(010)-oriented Cd₃S₂Te surface (Fdd2, orthorhombic), 6.4-Å-thick slab by HISS+SOC (remark: doubtful: it includes the strain energy of another functional's geometry) → surface energy γ 0.35 J/m²
lead monotelluride (PbTe) (P6₃/mmc, hexagonal), (112̄0) facet, 13.5-Å-thick slab by SCAN+rVV10 (remark: doubtful: it includes the strain energy of another functional's geometry) → surface energy γ 0.38 J/m²
(010)-oriented Rb₄Hg₂O surface (C2/m, monoclinic), 4.2-Å-thick slab by HSE (remark: doubtful: it includes the strain energy of another functional's geometry) → surface energy γ 0.11 J/m²
(010)-oriented MoSi₃C₄ surface (Cm, monoclinic), 7.7-Å-thick slab by HISS (remark: doubtful: it includes the strain energy of another functional's geometry) → surface energy γ 2.36 J/m²
(101̄0)-oriented YCu₃Ga₂ surface (P6₃/mmc, hexagonal), 7.1-Å-thick slab by LDA (remark: doubtful: it includes the strain energy of another functional's geometry) → surface energy γ 2.00 J/m²
MgRh3In2 (P-3m1), (11-20) surface, 8.9 Å film by r²SCAN+SOC → surface energy γ 1.62 J/m²
LaAu2AgAl2 (P-3m1), (10-10) surface, 11.5 Å film by LDA (remark: doubtful: it includes the strain energy of another functional's geometry) → surface energy γ 1.51 J/m²
(100)-oriented Au₃Ag₅ surface (I4̄m2, tetragonal), 4.1-Å-thick slab by HSE (remark: doubtful: it includes the strain energy of another functional's geometry) → surface energy γ 0.93 J/m²
(100)-oriented CaRuRhAs₂ surface (I4̄m2, tetragonal), 6.1-Å-thick slab by r²SCAN → surface energy γ 1.38 J/m²
MgZn2Se2Te (Imm2), (100) surface, 4.1 Å film by r²SCAN+SOC (remark: doubtful: it includes the strain energy of another functional's geometry) → surface energy γ 0.29 J/m²
(101)-oriented Zr₃Fe₂Au surface (P4/mmm, tetragonal), 8.9-Å-thick slab by r²SCAN (remark: doubtful: it includes the strain energy of another functional's geometry) → surface energy γ 2.09 J/m²
NbV4Pt5 (P4/mmm), (110) surface, 7.6 Å film by r²SCAN → surface energy γ 2.75 J/m²
(110)-oriented Ta₅Fe surface (P4/mmm, tetragonal), 9.0-Å-thick slab by GGA-PBEsol → surface energy γ 2.68 J/m²
(110)-oriented MgW₄Ir₅ surface (P4/mmm, tetragonal), 3.9-Å-thick slab by rev-vdW-DF2 (remark: doubtful: it includes the strain energy of another functional's geometry) → surface energy γ 3.27 J/m²
(112̄0)-oriented Na₃LaCl₆ surface (R3̄, rhombohedral), 10.5-Å-thick slab by r²SCAN → surface energy γ 0.32 J/m²
(010)-oriented In₂GaAlSe₆ surface (C2/c, monoclinic), 8.2-Å-thick slab by SevenNet-0+D3(BJ) (machine-learned potential) → surface energy γ 0.37 J/m²
(101̄0)-oriented YbNiAl surface (P6̄2m, hexagonal), 5.7-Å-thick slab by SevenNet-0 (machine-learned potential) → surface energy γ 0.93 J/m²
Cd3ZnS3Se (Cm), (010) surface, 10.2 Å film by SevenNet-l3i5+D3(BJ) (machine-learned potential) → surface energy γ 0.47 J/m²
(001)-oriented FeAlGe surface (P4/nmm, tetragonal), 16.4-Å-thick slab by GGA-PBEsol → surface energy γ 1.53 J/m²
(110)-oriented OsRuP₄ surface (P2/m, monoclinic), 10.1-Å-thick slab by HSE (remark: doubtful: it includes the strain energy of another functional's geometry) → surface energy γ 1.89 J/m²
Mg5Sb (Cmmm), (100) surface, 4.4 Å film by MACE-MPA-0 (machine-learned potential) → surface energy γ 0.57 J/m²
(100)-oriented Sr₂NbO₄ surface (I4/mmm, tetragonal), 10.0-Å-thick slab by MACE-MPA-0 (machine-learned potential) → surface energy γ 0.70 J/m²
(001)-oriented PdAu₄Ag₄ surface (I4/mmm, tetragonal), 6.0-Å-thick slab by EAM (force field) → surface energy γ 1.07 J/m²
bismuth vanadium tetraoxide (BiVO₄) (C2, monoclinic), (100) facet, 12.6-Å-thick slab by AM05 (remark: doubtful: it includes the strain energy of another functional's geometry) → surface energy γ 0.46 J/m²
(110)-oriented Mn₂Fe₂PdNi₃ surface (P4/mmm, tetragonal), 5.6-Å-thick slab by GGA-PBEsol → surface energy γ 2.24 J/m²
(100)-oriented FeCoNi₃ surface (I4mm, tetragonal), 4.9-Å-thick slab by EAM (force field) (remark: doubtful: the cells may differ in a second way, such as a distortion that only some of them made, so their differences needn't come from the stated change) → surface energy γ 2.03 J/m²
(100)-oriented VNiGe surface (P2₁/m, monoclinic), 10.9-Å-thick slab by N12 (remark: doubtful: it includes the strain energy of another functional's geometry) → surface energy γ 2.00 J/m²
ThCr2Si2-type BaRu2As2 (I4/mmm), (101) surface, 3.9 Å film by r²SCAN → surface energy γ 1.30 J/m²
Mg6PtAg2 (P-3m1), (10-10) surface, 16.2 Å film by r²SCAN+SOC (remark: doubtful: it includes the strain energy of another functional's geometry) → surface energy γ 0.98 J/m²
(110)-oriented Heusler TaCo₂Ga surface, 4.2-Å-thick slab by r²SCAN (remark: doubtful: it includes the strain energy of another functional's geometry) → surface energy γ 2.46 J/m²
(101̄0)-oriented FeCo₂ surface (P3̄m1, trigonal), 10.2-Å-thick slab by PET-OMat-S (machine-learned potential) → surface energy γ 2.45 J/m²
Co8Al (I4/mmm), (110) surface, 10.5 Å film by HSE (remark: doubtful: it includes the strain energy of another functional's geometry) → surface energy γ 1.80 J/m²